Computed values

crystal, case, functional, remark, result
Si3Ge (P-4m2) with Ga on 2.08% of the Ge sites (2.5×10²⁰ cm⁻³), "ordered alloy, periodic array of neutral dopants, at the undoped r2SCAN lattice, no spin-orbit coupling", LAK on r2SCAN geometries, not checked against measurements, shift of the valence band edge on doping (aligned at the host's cores) 0.063 eV; spectral weight kept by the valence band edge 92 %; share of the valence band edge on Ga 3.0 %; shift of the conduction band edge on doping (aligned at the host's cores) 0.023 eV; spectral weight kept by the conduction band edge 99 %; share of the conduction band edge on Ga 0.5 %
3C-SiC (F-43m) with Ge on 6.25% of the Si sites (3.0×10²¹ cm⁻³), "periodic array of neutral dopants, at the undoped r2SCAN lattice, no spin-orbit coupling", HSE06 on r2SCAN geometries, not checked against measurements, shift of the valence band edge on doping (aligned at the host's cores) 0.015 eV; spectral weight kept by the valence band edge 98 %; share of the valence band edge on Ge 2.5 %; shift of the conduction band edge on doping (aligned at the host's cores) 0.038 eV; spectral weight kept by the conduction band edge 99 %; share of the conduction band edge on Ge 4.8 %
β-Ga2O3:Hf (C2/m) with [Hf] = 3.2×10²¹ cm⁻³ (8.33% of the Ga sites), "periodic array of neutral dopants, site beside 6 O, at the undoped r2SCAN lattice, no spin-orbit coupling", TASK on r2SCAN geometries, not checked against measurements, shift of the valence band edge on doping (aligned at the host's cores) -0.157 eV; spectral weight kept by the valence band edge 91 %; share of the valence band edge on Hf 0.2 %; shift of the conduction band edge on doping (aligned at the host's cores) 0.007 eV; spectral weight kept by the conduction band edge 95 %; share of the conduction band edge on Hf 2.0 %
3C-SiC (F-43m) with Ga on 0.926% of the C sites (4.5×10²⁰ cm⁻³), "periodic array of neutral dopants, at the undoped r2SCAN lattice, no spin-orbit coupling", TASK on r2SCAN geometries, not checked against measurements, shift of the valence band edge on doping (aligned at the host's cores) -0.074 eV; spectral weight kept by the valence band edge 85 %; share of the valence band edge on Ga 0.8 %; spin splitting of the valence band edge (minority minus majority) 0.010 eV; shift of the conduction band edge on doping (aligned at the host's cores) 0.009 eV; spectral weight kept by the conduction band edge 99 %
heavily doped InGaZnO4 (R3m) in which 1.4×10²¹ calcium atoms per cm³ replace 11.1% of the zinc atoms, "crystal with Ga and Zn in separate layers, periodic array of neutral dopants, at the undoped r2SCAN lattice, no spin-orbit coupling", TASK on r2SCAN geometries, not checked against measurements, shift of the valence band edge on doping (aligned at the host's cores) -0.082 eV; spectral weight kept by the valence band edge 89 %; share of the valence band edge on Ca 0.6 %; shift of the conduction band edge on doping (aligned at the host's cores) 0.082 eV; spectral weight kept by the conduction band edge 97 %; share of the conduction band edge on Ca 0.3 %
bulk InAs (F-43m) in which 3.12% of the indium sites are occupied by tin (impurity density 5.6×10²⁰ cm⁻³), "periodic array of neutral dopants, at the undoped r2SCAN+rVV10 lattice, no spin-orbit coupling", HSE06 on r2SCAN geometries, not checked against measurements, shift of the valence band edge on doping (aligned at the host's cores) -0.042 eV; spectral weight kept by the valence band edge 100 %; share of the valence band edge on Sn 0.5 %; shift of the conduction band edge on doping (aligned at the host's cores) -0.119 eV; spectral weight kept by the conduction band edge 97 %; share of the conduction band edge on Sn 2.8 %
c-Si (Fd-3m) at a substitutional Sb doping level of 9.2×10²⁰ cm⁻³ (atomic fraction 1.85%), "periodic array of neutral dopants, at the undoped r2SCAN lattice, no spin-orbit coupling", DFT-r2SCAN, not checked against measurements, shift of the valence band edge on doping (aligned at the host's cores) -0.047 eV; spectral weight kept by the valence band edge 99 %; share of the valence band edge on Sb 3.9 %; shift of the conduction band edge on doping (aligned at the host's cores) -0.066 eV; spectral weight kept by the conduction band edge 99 %; share of the conduction band edge on Sb 4.8 %
bulk GaAs (F-43m) in which 3.12% of the gallium sites are occupied by carbon (impurity density 6.9×10²⁰ cm⁻³), "periodic array of neutral dopants, at the undoped r2SCAN lattice, no spin-orbit coupling", LAK on r2SCAN geometries, not checked against measurements, shift of the valence band edge on doping (aligned at the host's cores) -0.023 eV; spectral weight kept by the valence band edge 97 %; share of the valence band edge on C 0.5 %
c-Ge (Fd-3m) at a substitutional Te doping level of 6.8×10²⁰ cm⁻³ (atomic fraction 1.56%), "periodic array of neutral dopants, at the undoped r2SCAN lattice, no spin-orbit coupling, conduction band edge taken at L", DFT-r2SCAN, not checked against measurements, shift of the valence band edge on doping (aligned at the host's cores) -0.107 eV; spectral weight kept by the valence band edge 97 %; share of the valence band edge on Te 2.6 %; shift of the conduction band edge on doping (aligned at the host's cores) -0.116 eV; spectral weight kept by the conduction band edge 93 %; share of the conduction band edge on Te 2.6 %
Si3Ge (P-4m2) with Sn on 2.08% of the Si sites (7.5×10²⁰ cm⁻³), "ordered alloy, periodic array of neutral dopants, site beside 2 Si and 2 Ge, at the undoped r2SCAN lattice, site symmetry mm2, no spin-orbit coupling", DFT-r2SCAN, "not checked against measurements; another form is close in energy, and other methods may prefer it", shift of the valence band edge on doping (aligned at the host's cores) 0.027 eV; spectral weight kept by the valence band edge 98 %; share of the valence band edge on Sn 3.3 %; shift of the conduction band edge on doping (aligned at the host's cores) 0.003 eV; spectral weight kept by the conduction band edge 98 %; share of the conduction band edge on Sn 1.7 %
InAs (F-43m) with C on 6.25% of the In sites (1.1×10²¹ cm⁻³), "periodic array of neutral dopants, at the undoped r2SCAN+rVV10 lattice, no spin-orbit coupling", TASK on r2SCAN geometries, not checked against measurements; its carriers are neither clearly free nor bound, shift of the valence band edge on doping (aligned at the host's cores) -0.050 eV; spectral weight kept by the valence band edge 89 %; share of the valence band edge on C 0.8 %
c-Ge (Fd-3m) at a substitutional Si doping level of 8.1×10²⁰ cm⁻³ (atomic fraction 1.85%), "periodic array of neutral dopants, at the undoped r2SCAN lattice, no spin-orbit coupling, conduction band edge taken at L", HSE06 on r2SCAN geometries, not checked against measurements, shift of the valence band edge on doping (aligned at the host's cores) -0.012 eV; spectral weight kept by the valence band edge 100 %; share of the valence band edge on Si 1.1 %; shift of the conduction band edge on doping (aligned at the host's cores) 0.004 eV; spectral weight kept by the conduction band edge 100 %; share of the conduction band edge on Si 1.5 %
bulk InAs (F-43m) in which 3.7% of the indium sites are occupied by zinc (impurity density 6.6×10²⁰ cm⁻³), "periodic array of neutral dopants, at the undoped r2SCAN+rVV10 lattice, no spin-orbit coupling", DFT-r2SCAN, not checked against measurements, shift of the valence band edge on doping (aligned at the host's cores) 0.055 eV; spectral weight kept by the valence band edge 99 %; share of the valence band edge on Zn 1.5 %; shift of the conduction band edge on doping (aligned at the host's cores) 0.060 eV; spectral weight kept by the conduction band edge 100 %; share of the conduction band edge on Zn 1.4 %
β-Ga2O3:In (C2/m) with [In] = 3.2×10²¹ cm⁻³ (8.33% of the Ga sites), "periodic array of neutral dopants, site beside 6 O, at the undoped r2SCAN lattice, no spin-orbit coupling", TASK on r2SCAN geometries, not checked against measurements, shift of the valence band edge on doping (aligned at the host's cores) -0.036 eV; spectral weight kept by the valence band edge 94 %; share of the valence band edge on In 0.8 %; shift of the conduction band edge on doping (aligned at the host's cores) 0.010 eV; spectral weight kept by the conduction band edge 99 %; share of the conduction band edge on In 5.7 %
bulk InAs (F-43m) in which 3.7% of the arsenic sites are occupied by oxygen (impurity density 6.6×10²⁰ cm⁻³), "periodic array of neutral dopants, at the undoped r2SCAN+rVV10 lattice, no spin-orbit coupling", TASK on r2SCAN geometries, not checked against measurements; its carriers are neither clearly free nor bound, shift of the valence band edge on doping (aligned at the host's cores) -0.063 eV; spectral weight kept by the valence band edge 91 %; share of the valence band edge on O 0.8 %
bulk SiGe (F-43m) in which 0.926% of the germanium sites are occupied by tin (impurity density 2.2×10²⁰ cm⁻³), "ordered alloy, periodic array of neutral dopants, at the undoped r2SCAN lattice, no spin-orbit coupling", TASK on r2SCAN geometries, not checked against measurements, shift of the valence band edge on doping (aligned at the host's cores) 0.008 eV; spectral weight kept by the valence band edge 100 %; share of the valence band edge on Sn 0.9 %; shift of the conduction band edge on doping (aligned at the host's cores) 0.000 eV; spectral weight kept by the conduction band edge 100 %; share of the conduction band edge on Sn 0.5 %